Simulation summary

crystal	space group	case	theory	average volume per atom [Å³/atom]
Ga3Al2Bi3Sb2	C2	+2.4% biaxial strain in the (001) plane	PBEsol	31.4